Calculated properties

Crystal, Symmetry, System, Functional, Remark, Result
Co4PtCu, P-6, -, WC, -, density of states within about 0.2 eV of the Fermi level 0.894 states/eV per atom; spin polarisation near the Fermi level -66.58 %; largest spin moment on one atom 1.737 μB
MoCo7, P-6m2, -, HSE06, "doubtful: the run may have ended in a false, metastable or unconverged electronic or spin state", density of states within about 0.2 eV of the Fermi level 0.316 states/eV per atom; spin polarisation near the Fermi level -7.79 %; largest spin moment on one atom 2.140 μB
AcAgSeO6, P312, in the AcAgTeO6 lattice, r2SCAN, -, density of states within about 0.2 eV of the Fermi level 0.893 states/eV per atom
Ca2Ag2PbSn3, Cm, at 0.5 GPa, PBEsol+D3(BJ), -, density of states within about 0.2 eV of the Fermi level 0.327 states/eV per atom
NiAs-type IrSn, P63/mmc, at 6 gigapascals, HSE06, -, density of states within about 0.2 eV of the Fermi level 0.273 states/eV per atom; mean Fermi velocity 10.63 10⁵ m/s
HfTi2P4, Immm, -, SCAN+rVV10, -, density of states within about 0.2 eV of the Fermi level 0.431 states/eV per atom
Ni3Pb, Pm-3m, -, BLYP, -, density of states within about 0.2 eV of the Fermi level 0.802 states/eV per atom; mean Fermi velocity 1.165 10⁵ m/s
Sn2PtTe6, P-3m1, -2.4% biaxial strain in the (10-10) plane, SOGGA, -, density of states within about 0.2 eV of the Fermi level 0.439 states/eV per atom
V2Pt3Zn, P4/mmm, "+1.6% biaxial strain in (110), no Poisson relaxation", PBEsol, -, "density of states within about 0.2 eV of the Fermi level 0.612 states/eV per atom; energy relative to the unstrained cell 9.562 meV/atom; mean in-plane stress, positive in tension 7.630 GPa"
Li7Al, P-1, in the Ag7Al lattice, HISS, -, density of states within about 0.2 eV of the Fermi level 0.282 states/eV per atom
BaRu2Ga5, Immm, in the BaCo2Ga5 lattice, r2SCAN, -, density of states within about 0.2 eV of the Fermi level 0.580 states/eV per atom
NiCu6Zn, P4/mmm, -, LDA, -, density of states within about 0.2 eV of the Fermi level 0.357 states/eV per atom
NbIr, P2/m, -, SCAN, -, density of states within about 0.2 eV of the Fermi level 0.917 states/eV per atom
TiNb3CN3, P3m1, "+1.6% biaxial strain in (0001), no Poisson relaxation", r2SCAN, -, "density of states within about 0.2 eV of the Fermi level 0.441 states/eV per atom; energy relative to the unstrained cell 9.414 meV/atom; mean in-plane stress, positive in tension 8.742 GPa"
LaRuFeSi2, I-4m2, -, AM05, -, density of states within about 0.2 eV of the Fermi level 0.564 states/eV per atom
CaCuO2, P4/mmm, -, rMS-RPBEl, -, density of states within about 0.2 eV of the Fermi level 0.176 states/eV per atom; mean Fermi velocity 6.796 10⁵ m/s
Fe3Co3Ni, Fmm2, -, r2SCAN, -, density of states within about 0.2 eV of the Fermi level 0.688 states/eV per atom; spin polarisation near the Fermi level -60.67 %; largest spin moment on one atom 2.924 μB
Fe6Co2MnNi, P4mm, -, r2SCAN, -, density of states within about 0.2 eV of the Fermi level 0.468 states/eV per atom; spin polarisation near the Fermi level -42.15 %; largest spin moment on one atom 3.112 μB
TiZrS2Se2, P-3m1, -, rev-vdW-DF2, -, density of states within about 0.2 eV of the Fermi level 0.276 states/eV per atom; shear modulus (Hill average) 26.23 GPa; Young's modulus (Hill average) 63.80 GPa; elastic constant C11 118.2 GPa; elastic constant C12 23.73 GPa; elastic constant C13 12.19 GPa
Ti3Co2Cu2, I4/mmm, -, AM05, -, density of states within about 0.2 eV of the Fermi level 0.868 states/eV per atom; spin polarisation near the Fermi level -30.27 %; largest spin moment on one atom 0.378 μB
IrNiCuAl, Pmmm, -, WC, -, density of states within about 0.2 eV of the Fermi level 0.799 states/eV per atom; mean Fermi velocity 3.109 10⁵ m/s
Ta2WGe2, P4/mbm, -1.5% biaxial strain in the (001) plane, LDA, -, "density of states within about 0.2 eV of the Fermi level 0.519 states/eV per atom; energy relative to the unstrained cell 7.857 meV/atom; mean in-plane stress, positive in tension -5.507 GPa"
Lu4ZrAg5, P4/mmm, sheared by +3.6% between the [001] and [110] axes, r2SCAN, -, density of states within about 0.2 eV of the Fermi level 0.753 states/eV per atom; energy relative to the unstrained cell 3.515 meV/atom; shear stress 1.489 GPa
HfMn2As2, I4/mmm, -, r2SCAN, -, density of states within about 0.2 eV of the Fermi level 0.747 states/eV per atom; shear modulus (Hill average) 60.12 GPa; Young's modulus (Hill average) 162.3 GPa; elastic constant C11 259.3 GPa; elastic constant C12 132.7 GPa; elastic constant C13 137.5 GPa
MgAu2CoC, P4/mmm, -, HSE06, "doubtful: the run may have ended in a false, metastable or unconverged electronic or spin state", density of states within about 0.2 eV of the Fermi level 0.181 states/eV per atom; spin polarisation near the Fermi level -35.76 %; shear modulus (Hill average) 36.40 GPa; Young's modulus (Hill average) 99.48 GPa; elastic constant C11 235.6 GPa; elastic constant C12 77.04 GPa
CuZrP2, P4/nmm, at 3 gigapascals, PBEsol, -, density of states within about 0.2 eV of the Fermi level 0.327 states/eV per atom
Hf2In2C, R-3m, +3% biaxial strain parallel to (0001), rev-vdW-DF2, -, "density of states within about 0.2 eV of the Fermi level 0.374 states/eV per atom; energy relative to the unstrained cell 25.31 meV/atom; mean in-plane stress, positive in tension 6.572 GPa"
rutile WO2, P42/mnm, -, OFR2, -, density of states within about 0.2 eV of the Fermi level 0.297 states/eV per atom
RuNi2Pt2Pd, P4/mmm, -2% biaxial strain parallel to (001), r2SCAN, -, density of states within about 0.2 eV of the Fermi level 1.244 states/eV per atom; spin polarisation near the Fermi level -44.70 %; largest spin moment on one atom 0.834 μB
HfMnRhNi, F-43m, -, LDA, -, density of states within about 0.2 eV of the Fermi level 0.863 states/eV per atom; mean Fermi velocity 3.517 10⁵ m/s; spin polarisation near the Fermi level -17.11 %; largest spin moment on one atom 3.585 μB
CoPtSi, P4/nmm, [001] axis strained uniaxially by -1.5%, r2SCAN, -, "density of states within about 0.2 eV of the Fermi level 0.655 states/eV per atom; energy relative to the unstrained cell 2.184 meV/atom; uniaxial stress, positive in tension -3.686 GPa"
fcc Ru, -, -1% biaxial strain parallel to (111), rSCAN, -, "density of states within about 0.2 eV of the Fermi level 1.023 states/eV per atom; mean Fermi velocity 7.183 10⁵ m/s; energy relative to the unstrained cell 6.361 meV/atom; mean in-plane stress, positive in tension -7.706 GPa"